Simulation summary

With r2SCAN+rVV10, we obtain for wurtzite-derived magnesium germanium nitride a volume of 12 Å³ per atom. Calculations on NiCu3Ga4Al4 (space group I-42m) with r²SCAN yield a volume of 15 Å³ per atom. With r²SCAN, we obtain for PbAs2O6 (space group P63/mcm) a volume of 13 Å³ per atom. With r2SCAN+rVV10, we obtain for NaCuAl2Te4 (space group C2) a volume of 30 Å³ per atom.